Calculated properties

With HSE06 on r2SCAN geometries, we obtain for an O atom (bonded to 2 In and 1 Zn; 3.28 Å from the defect) at an O vacancy (charge +2; the missing O was bonded to 2 In and 1 Ga; nearest metals In at 2.1 Å, In at 2.3 Å, Ga at 2.7 Å, Ga at 3.3 Å and Ga at 3.9 Å) in low-density a-InGaZnO₄ (ρ = 4.75 g/cm³) (remark: such values missed their lab check; a learned potential made the glass) a ¹⁷O quadrupolar coupling constant C_Q of 5.25 MHz.